{"formula": "orthorhombic silicon disulfide", "case": "-3% biaxial strain in the (010) plane", "xc": "RS-DDH", "calculated smallest valence-to-conduction band gap at the same k-point [eV]": 5.192}
{"formula": "VRuFeIn", "sg": "F-43m", "xc": "GGA-PBEsol", "remark": "without LO-TO splitting", "maximum zone-center phonon frequency (no LO-TO splitting) [cm-1]": 243}
{"formula": "CaZn7O12", "sg": "Im-3, cubic", "case": "+3% biaxial strain in the (001) plane, other dimensions held", "xc": "SevenNet-0 (machine-learned potential)", "strain energy per atom [meV atom⁻¹]": 14.03, "mean in-plane normal stress in the tension-positive convention [GPa]": 6.325}
{"formula": "BaZn2Si", "sg": "R3m", "xc": "PBEsol+SOC", "DOS within ~0.2 eV of EF [states/eV per atom]": 0.505, "mean Fermi speed [10⁵ m/s]": 4.072}
{"formula": "CdSnGe2P3As", "sg": "P1", "xc": "WC", "remark": "doubtful: it includes the strain energy of another functional's geometry", "heat of formation [eV per atom]": 0.02}
{"formula": "In5N2Sb3", "sg": "Imm2", "case": "on the lattice of In5N2As3", "xc": "HSE", "calculated energy band gap [eV]": 0.00}
{"formula": "ScRhCoSi2", "sg": "C2, monoclinic", "case": "+0.5% uniaxial strain along [100]", "xc": "r²SCAN", "calculated energy band gap [eV]": 0.00}
{"formula": "Nb7C2N5", "sg": "Immm, orthorhombic", "case": "Immm order with 48% unlike pairs", "xc": "GGA-PBEsol", "DOS within ~0.4 eV of EF [states/eV per atom]": 0.458}
{"formula": "Pd4Cd3Al", "sg": "I4/mmm, tetragonal", "xc": "GGA-PBEsol", "heat of formation [eV per atom]": -0.53}
{"formula": "CaCoGe", "sg": "P4/nmm, tetragonal", "case": "at 3 GPa", "xc": "r²SCAN", "DOS within ~0.2 eV of EF [states/eV per atom]": 0.605}
{"formula": "Ga7Ge5", "sg": "Cm, monoclinic", "xc": "r²SCAN", "mean radius of the first coordination shell around the gallium site [angstrom]": 2.859}
{"formula": "CaMnAsH", "sg": "P4/nmm, tetragonal", "case": "at 5 GPa", "xc": "GGA-PBEsol", "DOS within ~0.2 eV of EF [states/eV per atom]": 0.350, "spin polarization ratio near the Fermi energy [%]": -27.18, "max. atomic spin moment ms [μB]": 1.736, "spin-orbit-induced magnetic anisotropy energy (positive for an easy axis) [meV atom⁻¹]": 0.070, "E_MCA/V (easy axis positive) [MJ/m³]": 0.820, "orbital moment of the most magnetic element [μB]": 0.027}
{"formula": "Pb6S5Se", "sg": "C2/m", "case": "+1.6% uniaxial strain along [100]", "xc": "HSE", "V/N [Å³/atom]": 27.2}
{"formula": "HfSnPtSe6", "sg": "R3", "xc": "r2SCAN+rVV10", "effective mass of electrons [m₀]": 1.18}
{"formula": "CrC2", "sg": "P6/mmm", "xc": "GGA-PBEsol", "remark": "not the ground state", "density [g cm⁻³]": 5.471, "average nearest-neighbor distance ⟨dNN⟩ [angstrom]": 1.823, "lattice parameter a [angstrom]": 2.559, "unit cell dimension c [angstrom]": 4.069, "mean distance d_avg of the 3 nearest atoms from the C site [angstrom]": 1.477}
{"formula": "MoWRu2Co4", "sg": "Amm2, orthorhombic", "xc": "GGA-PBEsol", "net magnetization [μB/atom]": 0.04}
{"formula": "In2GaP3", "sg": "Immm", "xc": "MS-PBEl", "remark": "doubtful: it includes the strain energy of another functional's geometry", "heat of formation [eV per atom]": 0.09}
{"formula": "TiIr2Al", "sg": "Fm-3m", "xc": "LDA (VWN)", "DOS within ~0.2 eV of EF [states/eV per atom]": 1.234, "mean Fermi speed [10⁵ m/s]": 2.108}
{"formula": "BaCaNH", "sg": "P63mc, hexagonal", "xc": "HSE", "calculated energy band gap [eV]": 2.71}
{"formula": "thallium hexachlorostannate", "sg": "Fm-3m, cubic", "case": "+1.5% biaxial strain in the (001) plane, other dimensions held", "xc": "HSE06@PBE", "calculated smallest valence-to-conduction band gap at the same k-point [eV]": 3.698}
{"formula": "Y3Se2S2", "sg": "C2/m, monoclinic", "xc": "MACE-MPA-0 (machine-learned potential)", "heat of formation [eV per atom]": -1.95}
{"formula": "Sr2Rh4NiP3", "sg": "P-4m2, tetragonal", "case": "+2% biaxial strain in the (100) plane, other dimensions held", "xc": "GGA-PBEsol", "calculated energy band gap [eV]": 0.00}
{"formula": "ScCu2O4", "sg": "I41/a, tetragonal", "xc": "r²SCAN", "DOS within ~0.4 eV of EF [states/eV per atom]": 0.257, "spin polarization ratio near the Fermi energy [%]": 87.64, "max. atomic spin moment ms [μB]": 0.316}
{"formula": "V5MoFe4", "sg": "P4/mmm, tetragonal", "xc": "PET-OMat-S (machine-learned potential)", "elastic stiffness constant C44 [GPa]": 65.51, "polycrystalline Poisson's ratio ν (Hill average)": 0.346, "longitudinal wave speed cL in a polycrystal [km/s]": 6.151, "aggregate shear-wave velocity VS [km/s]": 2.986, "Debye temperature from elastic constants [K]": 430.6}